Calculated properties

crystal & symmetry & functional & result \\
\hline
LuZrSi$_{2}$ & No. 38 & r2SCAN+D3(BJ) & heat of formation -0.94 eV/atom \\
Pd$_{5}$Ni & No. 12 & EAM (force field) & Voigt–Reuss–Hill shear modulus 51.96 GPa; E$_{Hill}$ 142.9 GPa; Poisson's ratio ν$_{H}$ in the Hill approximation 0.375; speed of sound (longitudinal, polycrystalline) 4.758 km s⁻¹; S-wave velocity of the polycrystalline material 2.128 km s⁻¹; Θ$_{D}$ (elastic) 294.8 K \\